First-principles data

AlY₃O₆ [Cm]
functional: MACE-MPA-0 (machine-learned potential)
lowest optical phonon at the zone centre (negative if imaginary): 77.99 cm⁻¹

MgZn3O4 [Pm], +1.5% biaxial strain in the (010) plane, other dimensions held
functional: PBEsol+D3
mean electron effective mass: 0.19 electron masses

Au2AgSn2 [P3m1]
functional: r²SCAN
volume: 22 Å³ per atom

LiZnSb [P4/nmm], +1.5% biaxial strain in the (100) plane, other dimensions held
functional: rev-vdW-DF2
remark: doubtful
density of states within about 0.2 eV of the Fermi level: 0.084 states/eV per atom